formula	system	method	remark	three-axis-averaged transverse orbital Δρ/ρ(0) at Bℓ = 100 T nm (ℓ the mean free path) [%]	three-axis-averaged transverse orbital Δρ/ρ(0) at Bℓ = 1000 T nm (ℓ the mean free path) [%]	three-axis-averaged longitudinal orbital magnetoresistance at Bλ = 100 T·nm [%]	three-axis-averaged longitudinal orbital magnetoresistance at Bλ = 1000 T·nm [%]
ZrSi2-type HfGe2	r²SCAN meta-GGA geometry, axes labelled b, a, c from longest to shortest	HSE06 + Boltzmann transport with a constant mean free path	not checked against measurements	3.2	75	2.1	38